Calculated properties

r2SCAN+U+rVV10 predicts that BiCoGeO5 [P21/c] has a mean atomic volume of 11.0 Å³ per atom.
r²SCAN gives RuInO3 [R3c, No. 161] a mean atomic volume of 11.6 Å³ per atom.
r²SCAN predicts that Al3YO6 [C2/c, No. 15] has a mean atomic volume of 10.7 Å³ per atom.
r²SCAN predicts that ScTh3P2O3N [P3m1] has a mean atomic volume of 18.0 Å³ per atom.
r²SCAN predicts that AlZnGeN3 [Pna2_1, No. 33] has a mean atomic volume of 11.0 Å³ per atom.
r2SCAN+U gives InMn3F9 [Cm, No. 8] a mean atomic volume of 17.0 Å³ per atom.
r2SCAN+rVV10 gives Sn3TiSb5 [Pma2, No. 28] a mean atomic volume of 26.7 Å³ per atom.
r²SCAN gives Rh3NiY2Ge4 [P-4m2, No. 115] a mean atomic volume of 17.1 Å³ per atom.
r2SCAN+U predicts that CoNiYO4 [P2_1/m, No. 11] has a mean atomic volume of 10.9 Å³ per atom.
r²SCAN predicts that CoSr4N3 [P2/m, No. 10] has a mean atomic volume of 23.3 Å³ per atom.
r2SCAN+U gives Ni2Al2O5 [P-1] a mean atomic volume of 9.4 Å³ per atom.
r²SCAN gives Cu5Co3 [P-3m1, No. 164] a mean atomic volume of 11.2 Å³ per atom.